[r²SCAN+rVV10] Cs2NaSbCl6 double perovskite (space group No. 225): average volume per atom = 30.4 Å³/atom
[r²SCAN] (010)-oriented Ba2InSbSe5 surface (space group No. 36): E_surf = 0.45 J/m²